{"formula": "amorphous InGaZnO4 of low density (5.53 g/cm³)", "case": "O atom (bonded to 1 In, 2 Ga and 1 Zn; 3.07 Å from the defect) at interstitial H (charge +1; as a hydroxyl; nearest metals Zn at 2.4 Å, Ga at 2.6 Å, Ga at 2.6 Å, In at 3.1 Å and Zn at 3.2 Å)", "xc": "r²SCAN", "remark": "such values missed their lab check; a learned potential made the glass", "electric quadrupole coupling constant C_Q of the O-17 nucleus [MHz]": -2.91, "quadrupolar asymmetry parameter ηQ": 0.37}